First-principles data

ZrSi7C8 (P3m1, trigonal)
functional: LDA
density ρ: 3.671 g/cm^3
average nearest-neighbor distance: 1.898 Å
lattice parameter a: 3.111 Å
cell length c: 20.72 Å
⟨d⟩ from the Zr site to its 4 NNs: 2.110 Å

V2TaNbO8 (C2/m), -1.5% uniaxial strain along [100]
functional: PBE
lattice parameter a: 9.301 Å
cell parameter along the b axis: 6.054 Å
cell length c: 4.763 Å
density ρ: 6.239 g/cm^3
average nearest-neighbor distance: 2.001 Å
minimum first-shell distance around Nb: 1.997 Å

In4Ga4P5As3 (Cm, monoclinic), Cm order with 50% unlike pairs
functional: PBE
lattice parameter a: 14.30 Å
cell parameter along the b axis: 8.213 Å
cell length c: 7.145 Å
density ρ: 4.709 g/cm^3
average nearest-neighbor distance: 2.469 Å
β (conventional cell): 110.0 °

Nb6WC2N5 (P3m1, trigonal), +1% biaxial strain in the (0001) plane
functional: PW91
remark: doubtful: it includes the strain energy of another functional's geometry
strain energy E_s: -5.504 meV atom⁻¹

Ge4Si (I-4m2)
functional: LDA
mean atomic volume: 21 Å3/atom

CsLiO (Cmcm, orthorhombic)
functional: PBEsol
calculated min. direct gap: 1.613 eV

Au3Ag4In5 (Cm, monoclinic), -2.25% biaxial strain in the (010) plane
functional: r2SCAN
lattice parameter a: 9.354 Å
cell parameter along the b axis: 5.849 Å
cell length c: 9.309 Å
density ρ: 11.09 g/cm^3
average nearest-neighbor distance: 2.788 Å
minimum first-shell distance around Au: 2.695 Å

D023 hafnium trialuminide (I4/mmm, tetragonal), +2% uniaxial strain along [001], other dimensions held
functional: PBE
DOS near E_F (about ±0.2 eV): 0.267 states/eV per atom